Compound, System, Method, Remark, "ΔE_r at the best site identified, products at infinite separation [eV]"
otherwise adsorbate-free InN(10-10) surface, "reaction OH* + H* → O* + H2(g) (elimination from an adsorbed fragment; the group's H leaves with the other site's H) at two bonded surface atoms (In-OH and N-H), 1.61 nm² supercell", r²SCAN+rVV10, not checked against measurements; the surface rearranged as it relaxed, 4.38